Computed values

orthorhombic Hf3Co4Ni2Si6 in Fmmm, orthorhombic by GGA-PBEsol → crystallographic density D_x 8.976 g/cm3, average nearest-neighbour interatomic distance 2.345 Å, a 5.227 Å, b-axis lattice constant 9.581 Å, unit-cell edge length c 15.62 Å
tetragonal BaCa2PbSe in P4/mmm, tetragonal by MACE-MPA-0 (machine-learned potential) → lowest zone-center optical phonon frequency (negative if imaginary) -77.31 1/cm